First-principles data

We ran DFT (PBEsol) on a film with its surfaces parallel to the (10-10) planes of BaCl2 (≈14 Å thick, Cl → I substitution at the outermost Cl sites) and found that its ionization energy is 6.42 eV.